We ran r²SCAN on YAu2Ga2 in I4/mmm, No. 139 and found that its theoretical Eg is 0.00 eV.